crystal & symmetry & system & theory & result \\
\hline
Ca2CrO4 & I4/mmm & under +1.5% shear between [110] and [001] & PBEsol & magnetic moment 0.26 μB per atom \\
TiCo2Sn & P4/mmm & -0.5% biaxial strain in the (001) plane & MACE-MPA-0 (machine-learned potential) & lowest ω_opt(Γ) (< 0 if imaginary) 126.6 cm^-1 \\